Computed values

the reaction MoCl* → Mo* + Cl* on Mo/N-terminated β-Mo2N(001) by optB88-vdW//rev-vdW-DF2 (remark: the same calculation in rev-vdW-DF2 missed its lab check) → barrier height from the adsorbed reactant to the transition state 0.52 eV
breakdown of Al(CH₃)Cl already adsorbed on tungsten (110) into AlCl* and CH₃* by rev-vdW-DF2 (remark: this method missed its lab check; a bond is so stretched that an adsorbate may be little more than its pieces; the barrier may be far too high, as the path may not begin at the reactant's lowest pose) → barrier height from the adsorbed reactant to the transition state 0.61 eV